Calculated properties

When Rh5Sb (Cmmm, #65) is calculated with DFT-r2SCAN, the L* (CIELAB colour) is 85, the CIELAB a* is 1, the b* (CIELAB color) is 2 and the CIE 1976 a,b chroma is 2.
When MgIn3Ga3 (R-3, #148) is calculated with DFT-r2SCAN, the L* (CIELAB colour) is 96, the CIELAB a* is 0.00, the b* (CIELAB color) is 0.00 and the CIE 1976 a,b chroma is 0.00.
We ran r2SCAN+rVV10 on ordered Ba0.5Sr0.5As3 (Cm, #8) and found that its L* (CIELAB colour) is 69, its CIELAB a* is -2, its b* (CIELAB color) is 0.00 and its CIE 1976 a,b chroma is 2.
When Cu3InS4 (Pmn21) is calculated with DFT-r2SCAN, the L* (CIELAB colour) is 36, the CIELAB a* is -9, the b* (CIELAB color) is -16 and the CIE 1976 a,b chroma is 18.
When pyrochlore iridate Eu2Ir2O7 is calculated with DFT-r2SCAN, the L* (CIELAB colour) is 38, the CIELAB a* is -7, the b* (CIELAB color) is -21 and the CIE 1976 a,b chroma is 22.
We ran DFT-r2SCAN on Cu6AuZn12 (R-3, #148) and found that its L* (CIELAB colour) is 87, its CIELAB a* is 1, its b* (CIELAB color) is 1 and its CIE 1976 a,b chroma is 1.
When UGa2 (P6/mmm, #191) is calculated with DFT-r2SCAN, the L* (CIELAB colour) is 77, the CIELAB a* is 0.00, the b* (CIELAB color) is 5 and the CIE 1976 a,b chroma is 5.
We ran DFT-r2SCAN on Mg3Rh2Pd (P4/mmm, #123) and found that its L* (CIELAB colour) is 82, its CIELAB a* is -1, its b* (CIELAB color) is 7 and its CIE 1976 a,b chroma is 7.
When Ba2SrPt9 (R-3m, #166) is calculated with DFT-r2SCAN, the L* (CIELAB colour) is 80, the CIELAB a* is 1, the b* (CIELAB color) is 4 and the CIE 1976 a,b chroma is 5.
We ran DFT-r2SCAN on SrCa2GeO (P4/mmm, #123) and found that its L* (CIELAB colour) is 65, its CIELAB a* is 1, its b* (CIELAB color) is -2 and its CIE 1976 a,b chroma is 2.
When Zr6PtSb2 (P-62m, #189) is calculated with DFT-r2SCAN, the L* (CIELAB colour) is 79, the CIELAB a* is -2, the b* (CIELAB color) is 6 and the CIE 1976 a,b chroma is 6.
When La4RuZn (F-43m, #216) is calculated with DFT-r2SCAN, the L* (CIELAB colour) is 83, the CIELAB a* is 0.00, the b* (CIELAB color) is 4 and the CIE 1976 a,b chroma is 4.
When ordered Zr0.25Ti0.75Fe (P4/mmm, #123) is calculated with DFT-r2SCAN, the L* (CIELAB colour) is 76, the CIELAB a* is 2, the b* (CIELAB color) is 0.00 and the CIE 1976 a,b chroma is 2.
We ran DFT-r2SCAN on Ba3Pd4Zn7 (C2/m, #12) and found that its L* (CIELAB colour) is 81, its CIELAB a* is -1, its b* (CIELAB color) is 10 and its CIE 1976 a,b chroma is 10.
We ran r2SCAN+rVV10 on Ba2Sc2Sb2P (I4/mmm, #139) and found that its L* (CIELAB colour) is 68, its CIELAB a* is 0.00, its b* (CIELAB color) is -2 and its CIE 1976 a,b chroma is 2.
We ran DFT-r2SCAN on Ca2Pd5InAl2 (P4/mbm, #127) and found that its L* (CIELAB colour) is 83, its CIELAB a* is 2, its b* (CIELAB color) is 9 and its CIE 1976 a,b chroma is 9.
We ran DFT-r2SCAN on SrAuSi3 (I4mm, #107) and found that its L* (CIELAB colour) is 78, its CIELAB a* is -2, its b* (CIELAB color) is 0.00 and its CIE 1976 a,b chroma is 2.
When La2RuIrGe4 (Amm2, #38) is calculated with DFT-r2SCAN, the L* (CIELAB colour) is 73, the CIELAB a* is 1, the b* (CIELAB color) is 6 and the CIE 1976 a,b chroma is 6.
When NbRhIrCu (F-43m, #216) is calculated with DFT-r2SCAN, the L* (CIELAB colour) is 79, the CIELAB a* is 2, the b* (CIELAB color) is -6 and the CIE 1976 a,b chroma is 6.
We ran DFT-r2SCAN on La2Mg3Zn2 (C2/m, #12) and found that its L* (CIELAB colour) is 85, its CIELAB a* is -2, its b* (CIELAB color) is 3 and its CIE 1976 a,b chroma is 4.
We ran DFT-r2SCAN on Sc2Rh3Al (P4/mmm, #123) and found that its L* (CIELAB colour) is 74, its CIELAB a* is 0.00, its b* (CIELAB color) is 14 and its CIE 1976 a,b chroma is 14.
When Hf8Co2Pt (C2/m) is calculated with DFT-r2SCAN, the L* (CIELAB colour) is 77, the CIELAB a* is 2, the b* (CIELAB color) is 1 and the CIE 1976 a,b chroma is 2.
When HfNb2C3 (Immm, #71) is calculated with DFT-r2SCAN, the L* (CIELAB colour) is 64, the CIELAB a* is 7, the b* (CIELAB color) is 2 and the CIE 1976 a,b chroma is 8.
We ran DFT-r2SCAN on Pd2Au4Bi3 (C2/m, #12) and found that its L* (CIELAB colour) is 81, its CIELAB a* is -1, its b* (CIELAB color) is -2 and its CIE 1976 a,b chroma is 2.